Task: estimate the HSE06//r2SCAN+rVV10 result for hydroxylated wurtzite ZnO(0001), with 5.6 bridging OH per nm², after replacing 0.9 OH per nm² by F (1.08 nm² cell) (remark: the polar slab has an unscreened field).
Answer: shift of the vacuum level from the unmodified surface (against the potential deep in the slab) 0.47 eV